the reaction H2* → 2 H* on Ru(10-15) precovered with 5.9 C2H5 per nm², 1.35 nm² cell | optB88-vdW//rev-vdW-DF2 (remark: the same calculation in rev-vdW-DF2 missed its lab check on clean surfaces' barriers; the layer rearranges into a lower form than its reference; the barrier may be too high, as the path starts above the reactants' lowest state; counts from the reactant's rearranged layer; the top may be too high, as its layer is in a higher form than the reactant's; the search may have missed a lower arrangement of the layer) | Ea of the reverse step, with the products adsorbed apart as the reference 1.40 eV
cleavage reaction Si2H6(a) → 2 SiH3(a) on the N(CH3)2-covered Mo(110) facet (4.5 N(CH3)2 per square nanometre), supercell area of 1.12 nm² | optB88-vdW//rev-vdW-DF2 (remark: the same calculation in rev-vdW-DF2 missed its lab check on clean surfaces' barriers; the layer rearranges into a higher form than its reference, and a lower one may exist; only an estimate, as no saddle converged) | Ea of the reverse step, with the products adsorbed apart as the reference 3.47 eV